Simulation summary

C22H18O2 in P-1, at 1 GPa by rVV10 -> volume change -6.064 %
In4SeS in R-3m, at 4 GPa by DFT-r2SCAN -> volume change -9.094 %
Pb2Cd3SeTe4 in I4mm, at 3 GPa by DFT-r2SCAN -> volume change -5.466 %
ZrTiSe2Te2 in P3m1, at 1.5 GPa by r2SCAN+D3(BJ) -> volume change -4.410 %
SnVMoS6 in P3m1, at 2 GPa by rev-vdW-DF2 -> volume change -4.440 %
CuTiNS in R-3m, at 16 GPa by DFT-r2SCAN -> volume change -8.515 %
Ce2GeCl2 in P-3m1, at 6 GPa by rev-vdW-DF2 -> volume change -13.09 %
β-krypton difluoride in P42/mnm, at 1 GPa by HSE06+D3 -> volume change -7.413 %
YTaN2O in P4mm, at 10 GPa by DFT-HSE06 -> volume change -10.11 %
Ga2In5As2Sb5 in R3m, at 1 GPa by DFT-r2SCAN -> volume change -1.928 %
C5H7N3O3 in P21/c, at 6 GPa by r2SCAN+D3(BJ) -> volume change -18.76 %
FeNiF6 in R-3, at 8 GPa by DFT-r2SCAN -> volume change -12.73 %